First-principles data

- betaII-Li₃VO₄: TASK TASK-calculated energy separation between the lowest direct gap and the fundamental gap 0.05 eV
- Rb₂SiAs₂ (Ibam): TASK TASK-calculated energy separation between the lowest direct gap and the fundamental gap 0.48 eV
- AuSe2 (P21/m): TASK TASK-calculated energy separation between the lowest direct gap and the fundamental gap 0.63 eV
- AgAl₃As₂Se₂ (P-4m2): TASK TASK-calculated energy separation between the lowest direct gap and the fundamental gap 0.03 eV
- Mg₂Sn₂AsP₃ (C2): TASK TASK-calculated energy separation between the lowest direct gap and the fundamental gap 0.02 eV
- Li₂CaGeO₄ (I-42m): TASK TASK-calculated energy separation between the lowest direct gap and the fundamental gap 0.14 eV
- SrZr₂O₅ (Cmcm): TASK TASK-calculated energy separation between the lowest direct gap and the fundamental gap 0.00 eV
- BaSrZnP2 (Cmc21): TASK TASK-calculated energy separation between the lowest direct gap and the fundamental gap 0.26 eV